Calculated properties

Ca2CoGe4Ru3 (P-4m2)
functional: r2SCAN
bulk modulus K: 107 GPa

As2Se3 (R-3m)
functional: vdW-DF-cx
calculated minimum vertical gap between the valence and conduction bands: 0.16 eV
experiment: As2Se3 (phase not stated): smallest direct gap = 2.0 eV (single crystal, 300 K, optical absorption)

AgCaSb (P63/mmc)
functional: r2SCAN+rVV10
mass density: 5.91 g/cm3
atomisation energy per atom: 3.51 eV atom⁻¹
N(EF): 0.021 per eV per atom

Mg2Pd5 (C2/c)
functional: r2SCAN
G: 45 GPa
Young's modulus E: 121 GPa

(111)-oriented MgO3V surface (Cmcm)
functional: r2SCAN
ionization potential (IP): 4.45 eV

(100)-oriented HoS3Tl3 surface (P21/m)
functional: r2SCAN+rVV10
surface energy: 0.24 J m-2

In7Sr2 (P-3m1)
functional: the RPA on the volume (on r2SCAN's orbitals)
V_RPA: 27.93 A^3/atom

Sn2Te3 (R-3m)
functional: r2SCAN+rVV10
net magnetic moment μ: 0.00 Bohr magnetons per atom

Ge4Ni7 (Imm2)
functional: PBEsol+DMFT at 600 K with a fixed double counting, paramagnetic
Eg (DMFT, paramagnetic): 0.0 eV
m*/m_DFT from DMFT: 1.35
Sommerfeld parameter γ per f.u. in dynamical mean-field theory (DMFT): 17.2 mJ/(mol K²)
maximum instantaneous local moment along a single axis (DMFT): 1.00 μ_B
largest dynamically screened local magnetic moment along a single axis in the paramagnetic phase (DMFT): 0.09 μ_B

PKU-5 (Al4B6O15)
functional: r2SCAN
mass density: 2.80 g/cm3
decomposition energy (negative if stable): -6 meV/atom
atomisation energy per atom: 6.65 eV atom⁻¹

Ge3PRh6Zr (P-6m2)
functional: r2SCAN
calculated band gap: 0.00 eV

GaNbZr (P63/mmc)
functional: r2SCAN
mass density: 7.67 g/cm3
decomposition energy (negative if stable): 60 meV/atom
atomisation energy per atom: 5.44 eV atom⁻¹
N(EF): 0.42 per eV per atom

O7Ti2V2 (C2/m)
functional: r2SCAN+U
ΔHf: -2.86 eV atom⁻¹

(201)-oriented B2FeMo2 surface (P4/mbm)
functional: r2SCAN
surface energy: 2.97 J m-2

BeP4Si2Zn (I-42m)
functional: r2SCAN
ΔHf: -0.40 eV atom⁻¹

(011)-oriented As2Se5 surface (Fdd2)
functional: r2SCAN
remark: perhaps lowered by a distortion
surface energy: 0.25 J m-2

Y2In (P63/mmc)
functional: r2SCAN
remark: the magnetic order is undecided
maximum local moment m_max: 0.34 μ_B
saturation magnetisation μ_0M_s: 0.00 T
abs((N_↑ − N_↓)/(N_↑ + N_↓)) at EF: 0.00 %
energy gain of the FM state over the most stable alternative spin configuration: -3 meV per magnetic atom

Pt12Si5 (I4/m)
functional: r2SCAN
mass density: 16.42 g/cm3
decomposition energy (negative if stable): 122 meV/atom
atomisation energy per atom: 5.96 eV atom⁻¹
N(EF): 0.35 per eV per atom
experiment: density = 16.11 g/cm³ (β, Ni12P5 type)

OSb2Se2 (C2/m)
functional: diffusion Monte Carlo on cohesion (with LDA's fixed nodes, against r2SCAN+rVV10)
DMC correction to E_coh: -0.17 eV atom⁻¹

PdSc4Zn3 (Im-3m)
functional: the RPA on formation and cohesion (on r2SCAN's orbitals)
random-phase-approximation (RPA) formation energy: -0.51 eV atom⁻¹
E_coh (RPA): 3.34 eV atom⁻¹

CuO2SeSr2 (P4/mmm)
functional: r2SCAN
mass density: 5.46 g/cm3
decomposition energy (negative if stable): 24 meV/atom
atomisation energy per atom: 4.70 eV atom⁻¹

YMoN3 (Pna21)
functional: r2SCAN
mass density: 6.19 g/cm3
atomisation energy per atom: 5.90 eV atom⁻¹

KCu2Sb2 (C2/m)
functional: r2SCAN
net magnetic moment μ: 0.00 Bohr magnetons per atom

(01-15)-oriented Ga2Hf5N3 surface (R-3m)
functional: r2SCAN
surface energy: 1.74 J m-2